Computed values

optPBE-vdW gives monoclinic HfZrPt16 (#12) (remark: doubtful: it includes the strain energy of another functional's geometry) an E_mix (ref. HfPt8 and ZrPt8, both I4/mmm) of 0.039 meV per atom.